Calculated properties

- monoclinic K<sub>2</sub>CdSnS<sub>4</sub> [Pc]: r2SCAN meta-GGA max. k_t² 9.6 %, highest longitudinal piezoelectric charge constant 19.8 pC/N, highest longitudinal piezoelectric stress constant 0.50 C/m², largest thin-film transverse piezoelectric coefficient e31,f 0.43 C/m², maximum piezoelectric voltage constant g<sub>33</sub> 229.0 mV m/N, (e<sub>31</sub>,f²/ε)_max 2.2 GPa
- CaBe2Ge2 [P4/nmm]: r2SCAN meta-GGA formation energy from the elements -0.31 eV atom⁻¹
- orthorhombic RaSrHf<sub>2</sub>O<sub>6</sub> [Cmmm]: r2SCAN meta-GGA formation energy from the elements -3.59 eV atom⁻¹
- CsClF2 [P63/mmc]: HSE06 hybrid DFT calculated E<sub>g</sub> (direct) 5.59 eV, density ρ 2.76 g/cm3, energy above the lowest-energy combination of other phases -76 meV per atom
- hexagonal Ba<sub>3</sub>Pd<sub>2</sub>Bi<sub>2</sub>S [P6<sub>3</sub>/mmc]: DFT (PBEsol) formation energy from the elements -1.08 eV atom⁻¹
- Tl3HgBr5 [I4/mcm]: r2SCAN+rVV10 volume per atom 31.6 Å^3/atom
- monoclinic ClO<sub>2</sub>F<sub>7</sub> [C2]: r2SCAN+rVV10 calculated E<sub>g</sub> (direct) 3.75 eV
- hexagonal GaRhO<sub>3</sub> [P6<sub>3</sub>/mmc]: G0W0@r2SCAN min. E<sub>g</sub>^dir (G0W0, r2SCAN start) 3.05 eV, energy difference between the lowest direct and fundamental quasiparticle gaps (G₀W₀, r²SCAN starting point) 0.02 eV
- trigonal Rb<sub>3</sub>BrF [P3m1]: optB86b-vdW density ρ 3.01 g/cm3, density of states at the Fermi level 0.179 per eV per atom
- trigonal AgAlS<sub>2</sub> [P3m1]: r2SCAN meta-GGA formation energy from the elements -0.84 eV atom⁻¹
- cubic Li<sub>2</sub>LaIn [F-43m]: r2SCAN meta-GGA formation energy from the elements -0.32 eV atom⁻¹
- monoclinic K<sub>2</sub>Ti<sub>2</sub>O<sub>5</sub> [C2/m]: HSE06 hybrid DFT calculated E<sub>g</sub> (direct) 5.20 eV, density ρ 2.99 g/cm3, energy above the lowest-energy combination of other phases -15 meV per atom